silicon, Al_Si–Au_Si, charge +1, spin 1/2, about Cs symmetry, nucleus: Si with 4 Si at 2.35 to 2.36 Å, 3.74 Å from the atom with the most spin, mean of 2 alike | DD-PBE0 on HSE06 geometries | N↑ − N↓ in the atom's Voronoi cell: 0.028 electrons